Calculated properties

Q: What does GGA-PBE give for Sn-site In in SnSiGe2 in P3m1, no. 156 (substitution level 1/9)?
A: The ΔE_sub is 0.19 eV.

Task: estimate the RPBE result for Cs-site Ba in vacancy-ordered double perovskite Cs2SnCl6 (substitution level 1/8) (remark: doubtful: it includes the strain energy of another functional's geometry).
Answer: ΔE_sub -1.27 eV

Q: What does rev-vdW-DF2 give for Sn-site Bi in SnGeSi6 in P-42m, no. 111 (substitution level 1/4) (remark: doubtful: it includes the strain energy of another functional's geometry)?
A: The ΔE_sub is 1.12 eV.

Task: estimate the vdW-DF-C09 result for Pt-site Sb in TiPtS2Se2 in P-3m1, no. 164 (substitution level 1/4) (remark: doubtful: it includes the strain energy of another functional's geometry).
Answer: ΔE_sub 0.77 eV

Q: What does vdW-DF-cx give for Si substituting for P (next to 4 Al) in GaAl4P5 in I-4 (1 in 15) (remark: doubtful: it includes the strain energy of another functional's geometry)?
A: The ΔE_sub is 2.68 eV.

Task: estimate the GGA-PBE result for Mo-site Sb (site 2 of 2) in MoN in P63/mmc, no. 194 (substitution level 1/16).
Answer: ΔE_sub 4.34 eV

Q: What does SevenNet-0 (machine-learned potential) give for Al-site Ga (site 1 of 2) in Li9Al4 in P-1, no. 2 (substitution level 1/8)?
A: The ΔE_sub is -0.38 eV.

Q: What does GGA-PBE give for Si-site Al (next to 1 Ge and 3 Si) in GeSi3 in P3m1, no. 156 (substitution level 1/27) (remark: doubtful: it includes the strain energy of another functional's geometry)?
A: The ΔE_sub is 0.53 eV.

Q: What does PET-OMat-S (machine-learned potential) give for Ba-site K in Ba2LaCu3O6 in P4/mmm, no. 123 (substitution level 1/4)?
A: The ΔE_sub is 3.08 eV.

Task: estimate the SevenNet-l3i5+D3(BJ) (machine-learned potential) result for As substituting for S (site 2 of 3) in Li2CdSnS4 in Pmn21 (1 in 16).
Answer: ΔE_sub 2.10 eV

Q: What does MACE-MPA-0 (machine-learned potential) give for Te-site P (site 5 of 5) in Cd5HgSTe5 in P3m1, no. 156 (substitution level 1/15)?
A: The ΔE_sub is 0.94 eV.

Task: estimate the RPBE result for Al-site Sn (site 1 of 2) in Hg3Al2S6 in R3, no. 146 (substitution level 1/6) (remark: doubtful: it includes the strain energy of another functional's geometry).
Answer: ΔE_sub 2.12 eV

Q: What does GGA-PBE give for Ge-site Sn in NaAlGe in P4/nmm, no. 129 (substitution level 1/8)?
A: The ΔE_sub is 0.29 eV.

Q: What does PBEsol+D3 give for Au substituting for Zn in HgZnTe2 in R3m (1 in 7) (remark: doubtful: it includes the strain energy of another functional's geometry)?
A: The ΔE_sub is 1.07 eV.

Q: What does PET-OMat-S (machine-learned potential) give for Ni-site Pt in Co2NiAl in I4/mmm, no. 139 (substitution level 1/8)?
A: The ΔE_sub is -0.37 eV.

Task: estimate the PET-OMAD-S (machine-learned potential) result for Al-site Zn in CaAl2Ge2 in P-3m1, no. 164 (substitution level 1/12).
Answer: ΔE_sub 0.26 eV

Task: estimate the PBE+D3(BJ) result for Ga substituting for Hg (site 2 of 3) in HgS in P63mc (1 in 18) (remark: doubtful: it includes the strain energy of another functional's geometry).
Answer: ΔE_sub -0.97 eV

Task: estimate the LDA result for Fe substituting for Si (site 4 of 4) in TiSiC2 in P3m1 (1 in 12) (remark: doubtful: it includes the strain energy of another functional's geometry).
Answer: ΔE_sub 3.07 eV

Task: estimate the r²SCAN result for Si-site Mn (next to 4 Si) in Si5C3 in P-43m, no. 215 (substitution level 1/20).
Answer: ΔE_sub 2.47 eV

Q: What does r²SCAN give for N-site S in TiN in I4/mmm, no. 139 (+0.75% biaxial strain in the (001) plane, 1/16 doping)?
A: The ΔE_sub is 3.18 eV.

Q: What does GGA-PBEsol give for Ti-site Ta in BaSrTiZrO6 in F-43m, no. 216 (substitution level 1/4)?
A: The ΔE_sub is 0.80 eV.

Task: estimate the GGA-PBE result for Pt-site Au (site 2 of 4) in Pt4NiSi5 in P3m1, no. 156 (substitution level 1/12).
Answer: ΔE_sub 1.23 eV

Q: What does MACE-MPA-0 (machine-learned potential) give for Hg-site Zn in MgHgS2 in P-4m2, no. 115 (substitution level 1/8)?
A: The ΔE_sub is -1.29 eV.

Q: What does MACE-MPA-0 (machine-learned potential) give for O-site P (next to 2 Mg and 4 Zn) in MgZn3O4 in Pm-3m, no. 221 (substitution level 1/16)?
A: The ΔE_sub is 5.43 eV.

Q: What does MACE-MPA-0 (machine-learned potential) give for Sc-site Pb in YScGaN3 in P3m1, no. 156 (substitution level 1/4)?
A: The ΔE_sub is 6.51 eV.

Task: estimate the GGA-PBEsol result for Sb substituting for Pb in SnPbS2 in P4/mmm (1 in 8) (remark: doubtful).
Answer: ΔE_sub 1.06 eV

Q: What does GGA-PBE give for P-site Ge in Ga3PAs2 in Cm, no. 8 (substitution level 1/6)?
A: The ΔE_sub is 1.38 eV.

Task: estimate the GGA-PBEsol result for Al substituting for Sn in SnSi7 in Amm2 (1 in 4).
Answer: ΔE_sub 0.23 eV

Task: estimate the GGA-PBE result for K-site Cs in K2MgZnF6 in I4/mmm, no. 139 (substitution level 1/6).
Answer: ΔE_sub 0.60 eV

Q: What does PET-OMat-S (machine-learned potential) give for In-site Ga in CuAu-ordered AlInAs2 in P-4m2, no. 115 (substitution level 1/8)?
A: The ΔE_sub is -0.20 eV.

Q: What does MACE-MPA-0 (machine-learned potential) give for Al-site Pb in Ti2AlN in P63/mmc, no. 194 (substitution level 1/8)?
A: The ΔE_sub is 0.94 eV.

Q: What does r²SCAN give for Zn substituting for Ir in RuIr2NiSi8 in Cmmm (1 in 4)?
A: The ΔE_sub is 2.62 eV.